Simulation summary

| compound | symmetry | system | functional | remark | ⁶¹Ni isotropic hyperfine coupling constant a_iso [MHz] |
|---|---|---|---|---|---|
| rutile GeO2 | P42/mnm | Ni on Ge's site, charge -2, spin 1, about D2h symmetry, nucleus: Ni with 6 O at 1.99 to 2.01 Å, part of the defect and with the most spin | HSE06 | transition-metal guests' couplings missed their lab check; much of the isotropic part may be the PAW potential's error; the orbital term is left out, and may be large | 72.7 |
| sinoite (Si2N2O) | - | nickel substituting for silicon (Ni_Si), charge -2, spin 1, about C1 symmetry, nucleus: Ni with 1 O at 1.88 Å and 3 N at 1.93 to 1.96 Å, part of the defect and with the most spin | DD-PBE0 on HSE06 geometries | transition-metal guests' couplings missed their lab check; much of the isotropic part may be the PAW potential's error; the orbital term is left out, and may be large | 50.1 |